When K₃FeIn₂O₆ (potassium iron indium oxide) in C2/m, No. 12 is calculated with HSE06 hybrid DFT, the theoretical band gap is 3.54 eV.